When Ag₂In₂STe₃ (C2, #5) (at 1.5 GPa) is calculated with HSE06, the calculated minimum direct energy gap is 1.125 eV.
We ran HISS+SOC on C₆H₅BrN₂ (P-1, #2) (at 2 GPa) and found that its calculated minimum direct energy gap is 3.402 eV.
We ran r²SCANh on Zn5S3Se2 (R3m) (-2.25% uniaxial strain along [0001]) and found that its calculated minimum direct energy gap is 2.782 eV.
When half-Heusler TiPtGe (-1.2% biaxial strain in the (110) plane) is calculated with B3PW91, the calculated minimum direct energy gap is 2.929 eV.